compound	space group	functional	reflectance (450 nm) [%]	reflectance (550 nm) [%]	reflectance (633 nm) [%]	reflectance (650 nm) [%]
YCo2Al10	Cmcm	r2SCAN	59	61	62	63